With HISS, we obtain for SrMgZnGa2 (space group I-4m2) (at 3 GPa) a minimum optical phonon frequency ω$_{min}$ at the Γ point (imaginary modes negative) of 103.4 1/cm.
With rev-vdW-DF2, we obtain for CaCuO2 (space group P4/mmm) (+1% uniaxial strain along [100]) a minimum optical phonon frequency ω$_{min}$ at the Γ point (imaginary modes negative) of 100.6 1/cm.
With PET-OMat-S (machine-learned potential), we obtain for NbRhCo$_4$ (space group F$\bar{4}$3m, cubic) a minimum optical phonon frequency ω$_{min}$ at the Γ point (imaginary modes negative) of 104.5 1/cm.
Calculations on Ca$_3$Zn (space group P$\bar{6}$m2, hexagonal) with HSE06 yield a minimum optical phonon frequency ω$_{min}$ at the Γ point (imaginary modes negative) of 58.38 1/cm.
Calculations on MgHgZn2S4 (space group P3m1) with MACE-MPA-0+D3(BJ) (machine-learned potential) yield a minimum optical phonon frequency ω$_{min}$ at the Γ point (imaginary modes negative) of 34.62 1/cm.
With PET-OMat-S (machine-learned potential), we obtain for Ga7NP6 (space group R3m) a minimum optical phonon frequency ω$_{min}$ at the Γ point (imaginary modes negative) of 43.47 1/cm.
With MACE-MPA-0 (machine-learned potential), we obtain for Sn$_2$PbSi (space group I$\bar{4}$2d, tetragonal) (+2% [110] uniaxial strain, lateral dimensions fixed) a minimum optical phonon frequency ω$_{min}$ at the Γ point (imaginary modes negative) of 26.53 1/cm.
With HSE06, we obtain for W$_2$RuNi (space group Pmm2, orthorhombic) (+2% strain applied along the [001] axis) a minimum optical phonon frequency ω$_{min}$ at the Γ point (imaginary modes negative) of 49.35 1/cm.
Calculations on CaRhSi$_3$ (space group I4mm, tetragonal) with PET-OMAD-S (machine-learned potential) yield a minimum optical phonon frequency ω$_{min}$ at the Γ point (imaginary modes negative) of 139.8 1/cm.
Calculations on Ca$_2$CN$_2$I$_2$ (space group C2/m, monoclinic) with PET-OMAD-S (machine-learned potential) yield a minimum optical phonon frequency ω$_{min}$ at the Γ point (imaginary modes negative) of 49.61 1/cm, a mean phonon thermal conductivity κ$_{ph}$ at a temperature of 300 K of 2.277 W/(m K) and an average lattice thermal conductivity of the isotopically pure crystal at room temperature of 2.280 W/(m K).
With PBEsol, we obtain for TaNb3V2C3 (space group P3m1) a minimum optical phonon frequency ω$_{min}$ at the Γ point (imaginary modes negative) of 41.77 1/cm.
Calculations on ScNi$_4$Ag (space group F$\bar{4}$3m, cubic) with r²SCAN yield a minimum optical phonon frequency ω$_{min}$ at the Γ point (imaginary modes negative) of 136.4 1/cm.